Calculated properties

compound  symmetry  theory  result
SrLaPt8B2  P6/mmm  r²SCAN  average Bader volume per Sr atom 15.5 Å³; average Bader volume per La atom 20.9 Å³; average Bader volume per Pt atom 18.8 Å³; average Bader volume per B atom 6.3 Å³
Rb$_{5}$TlI$_{6}$  C2/m  r²SCAN+rVV10  average Bader volume per Rb atom 30.6 Å³; average Bader volume per Tl atom 35.5 Å³; average Bader volume per I atom 62.2 Å³
V$_{4}$GaC$_{2}$As  P$\bar{6}$m2  r²SCAN  average Bader volume per V atom 9.0 Å³; average Bader volume per Ga atom 18.6 Å³; average Bader volume per C atom 11.0 Å³; average Bader volume per As atom 17.7 Å³
K$_{2}$NaH$_{3}$  P$\bar{3}$m1  r²SCAN  average Bader volume per K atom 22.9 Å³; average Bader volume per Na atom 11.1 Å³; average Bader volume per H atom 20.0 Å³
NaCeCuTe3  Cmcm  r²SCAN+rVV10  average Bader volume per Na atom 10.7 Å³; average Bader volume per Ce atom 20.7 Å³; average Bader volume per Cu atom 16.3 Å³; average Bader volume per Te atom 42.6 Å³
K$_{2}$NaCu$_{2}$Cl$_{6}$  C2/m  r²SCAN+U+rVV10  average Bader volume per K atom 22.3 Å³; average Bader volume per Na atom 8.9 Å³; average Bader volume per Cu atom 15.5 Å³; average Bader volume per Cl atom 33.2 Å³
Tl$_{3}$Se$_{2}$S  Immm  r²SCAN+rVV10  average Bader volume per Tl atom 24.2 Å³; average Bader volume per Se atom 28.4 Å³; average Bader volume per S atom 25.8 Å³
Cs$_{2}$Ca$_{3}$Cl$_{8}$  C2/m  r²SCAN+rVV10  average Bader volume per Cs atom 38.6 Å³; average Bader volume per Ca atom 13.2 Å³; average Bader volume per Cl atom 36.4 Å³
Al$_{2}$SnS$_{4}$  Cccm  r²SCAN  average Bader volume per Al atom 5.1 Å³; average Bader volume per Sn atom 23.5 Å³; average Bader volume per S atom 30.9 Å³
C8H11N3O3S  P-1  r²SCAN+rVV10  average Bader volume per C atom 9.2 Å³; average Bader volume per H atom 5.5 Å³; average Bader volume per O atom 17.5 Å³; average Bader volume per N atom 14.4 Å³; average Bader volume per S atom 5.5 Å³
CsTl5Bi2  Immm  r²SCAN+rVV10  average Bader volume per Cs atom 40.4 Å³; average Bader volume per Tl atom 33.5 Å³; average Bader volume per Bi atom 38.7 Å³
Y$_{3}$Ru$_{2}$Zn$_{9}$  Immm  r²SCAN  average Bader volume per Y atom 15.8 Å³; average Bader volume per Ru atom 20.4 Å³; average Bader volume per Zn atom 17.1 Å³
HfTa$_{2}$Ru$_{3}$  P4/mmm  r²SCAN  average Bader volume per Hf atom 12.7 Å³; average Bader volume per Ta atom 13.6 Å³; average Bader volume per Ru atom 18.9 Å³
Rb3Ce2PaS6  C2/m  r²SCAN+rVV10  average Bader volume per Rb atom 27.9 Å³; average Bader volume per Ce atom 21.3 Å³; average Bader volume per Pa atom 21.3 Å³; average Bader volume per S atom 33.4 Å³
Sr$_{3}$O(OH)$_{4}$  P$\bar{3}$m1  r²SCAN+rVV10  average Bader volume per Sr atom 17.3 Å³; average Bader volume per O atom 19.5 Å³; average Bader volume per H atom 3.1 Å³
LaNiAsO  P4/nmm  r²SCAN  average Bader volume per La atom 19.5 Å³; average Bader volume per Ni atom 13.5 Å³; average Bader volume per As atom 23.3 Å³; average Bader volume per O atom 13.4 Å³
Sr2Ag3In4Ga  P-4m2  r²SCAN  average Bader volume per Sr atom 21.1 Å³; average Bader volume per Ag atom 26.5 Å³; average Bader volume per In atom 26.7 Å³; average Bader volume per Ga atom 23.7 Å³
LaNi$_{5}$B$_{2}$  Immm  r²SCAN  average Bader volume per La atom 18.5 Å³; average Bader volume per Ni atom 11.5 Å³; average Bader volume per B atom 8.7 Å³
V$_{4}$ZnGaN$_{2}$  P$\bar{6}$m2  r²SCAN  average Bader volume per V atom 9.9 Å³; average Bader volume per Zn atom 16.7 Å³; average Bader volume per Ga atom 17.4 Å³; average Bader volume per N atom 9.6 Å³
Hf$_{2}$V$_{3}$Cr  R$\bar{3}$m  r²SCAN  average Bader volume per Hf atom 16.5 Å³; average Bader volume per V atom 15.9 Å³; average Bader volume per Cr atom 17.9 Å³
tetragonal Ta  P4$_{2}$/mnm  r²SCAN  average Bader volume per Ta atom 18.4 Å³
Ca$_{2}$Bi  P4/nmm  r²SCAN+rVV10  average Bader volume per Ca atom 17.3 Å³; average Bader volume per Bi atom 58.4 Å³
Ce2Br2Cl3  C2/m  r²SCAN+U  average Bader volume per Ce atom 21.3 Å³; average Bader volume per Br atom 33.8 Å³; average Bader volume per Cl atom 26.9 Å³
BaPd$_{2}$Al$_{9}$  P6/mmm  r²SCAN  average Bader volume per Ba atom 28.0 Å³; average Bader volume per Pd atom 36.1 Å³; average Bader volume per Al atom 14.8 Å³
NiAs-type TiAs  P63/mmc  r²SCAN  average Bader volume per Ti atom 10.4 Å³; average Bader volume per As atom 24.8 Å³
BaAu2(SO4)4  C2/m  r²SCAN  average Bader volume per Ba atom 24.9 Å³; average Bader volume per Au atom 20.4 Å³; average Bader volume per S atom 3.6 Å³; average Bader volume per O atom 16.1 Å³
Sc$_{4}$Si$_{3}$  I$\bar{4}$3d  r²SCAN  average Bader volume per Sc atom 11.8 Å³; average Bader volume per Si atom 30.0 Å³
AgMg$_{3}$Se$_{4}$  Pm$\bar{3}$m  r²SCAN  average Bader volume per Ag atom 17.5 Å³; average Bader volume per Mg atom 6.1 Å³; average Bader volume per Se atom 32.1 Å³
Ba$_{3}$SeS$_{2}$  P$\bar{3}$m1  r²SCAN+rVV10  average Bader volume per Ba atom 28.0 Å³; average Bader volume per Se atom 42.4 Å³; average Bader volume per S atom 38.0 Å³
SrPtGaGe$_{2}$  I$\bar{4}$m2  r²SCAN  average Bader volume per Sr atom 18.4 Å³; average Bader volume per Pt atom 24.8 Å³; average Bader volume per Ga atom 16.9 Å³; average Bader volume per Ge atom 20.4 Å³
Rb2Cr2NpS6  C2/m  r²SCAN  average Bader volume per Rb atom 27.6 Å³; average Bader volume per Cr atom 10.1 Å³; average Bader volume per Np atom 18.9 Å³; average Bader volume per S atom 28.5 Å³
BaCu$_{2}$GeS$_{4}$  I$\bar{4}$2m  r²SCAN  average Bader volume per Ba atom 25.1 Å³; average Bader volume per Cu atom 15.9 Å³; average Bader volume per Ge atom 12.7 Å³; average Bader volume per S atom 25.5 Å³